formula	symmetry	case	observed	method	remark	result
PbSnBr2I2	Pm	+2.4% biaxial strain in the (001) plane	-	rev-vdW-DF2	doubtful	hole mass (harmonic mean over directions) 2.167 m_e
PtPdNi2Si4	Pm, #6	-	-	PET-OMat-S (machine-learned potential)	-	formation energy -0.52 eV per atom
MnFe3Pt2Pd2	Pmmm, #47	-1.2% uniaxial strain along [100]	-	GGA-PBEsol	-	lattice constant a 3.607 Å; lattice constant b 3.894 Å; lattice constant c 7.678 Å; density 12.71 g/cm³; mean distance to the nearest neighbour 2.603 Å; shortest distance from Mn to its first shell of neighbours 2.570 Å
Fe2CoPdB4	Pm, #6	-	-	PET-OMat-S (machine-learned potential)	without LO-TO splitting	highest zone-center phonon 763 cm⁻¹
galena (PbS)	Fm-3m	+1.5% uniaxial strain along [110]	unstrained PbS (Fm-3m): density 7.5 g/cm³ (300 K)	GGA-PBE	-	density 7.288 g/cm³; mean distance to the nearest neighbour 3.001 Å; shortest distance from Pb to its first shell of neighbours 3.001 Å; longest distance from Pb to its first shell of neighbours 3.014 Å; mean transverse strain -0.453 %
WMoN2	Imm2, #44	+2.4% uniaxial strain along [010]	-	GGA-PBE	-	volume 10.4 Å³ per atom
LaPdSn	F-43m, #216	-	-	GGA-PBEsol	-	volume 25.9 Å³ per atom
SrAl4	I4/mmm, #139	+1.6% biaxial strain in the (100) plane	-	DFT-LDA	without LO-TO splitting	highest zone-center phonon 369 cm⁻¹